Simulation summary

Crystal & System & Theory & Remark & ΔE of reaction with adsorbates at infinite separation [eV] \\
\hline
*Si$_{2}$H$_{6}$ → *SiH$_{3}$SiH$_{2}$ + *H on Mo(321) predosed with fluorine to 10.8 atoms nm⁻² & periodic surface cell of 1.11 square nanometres & rev-vdW-DF2 & not checked against measurements; an adsorbate has partly split; an adsorbed state may be short-lived; it may split as it lands & 0.01 \\